Simulation summary

compound & space group & method & N(E_F) [per eV per atom] \\
\hline
SrCu2ZnGa & Imm2 & r2SCAN & 0.40 \\
NbOsTe4 & Pmn21 & r2SCAN+rVV10 & 0.38 \\
tetragonal Rh2CuSn & #123 & r2SCAN & 0.49 \\
Ba3Sr & P2/m & r2SCAN & 0.82 \\